Simulation summary

FePd9Bi2 intermetallic (#123)
functional: r2SCAN meta-GGA
density of states at the Fermi level with spin-orbit coupling: 0.44 per eV per atom

La2IrAu3Ga4 intermetallic (#115)
functional: r2SCAN meta-GGA
density of states at the Fermi level with spin-orbit coupling: 0.49 per eV per atom